| Compound | Space group | Method | Formation energy [eV atom⁻¹] |
|---|---|---|---|
| WCoRu | Imm2 | DFT (PBEsol) | 0.10 |